- amorphous InGaZnO4 of low density (5.53 g/cm³), Zn atom (bonded to 4 O; to 5 O without the defect; 2.64 Å from the defect) at an O vacancy (charge 0; the missing O was bonded to 1 In, 1 Ga and 2 Zn; nearest metals Ga at 1.6 Å, Zn at 1.8 Å, In at 2.2 Å, Zn at 2.6 Å and Ga at 3.5 Å): HSE06 on r2SCAN geometries (remark: such values missed their lab check; a learned potential made the glass) ⁶⁷Zn quadrupole coupling constant (C_Q) -14.4 MHz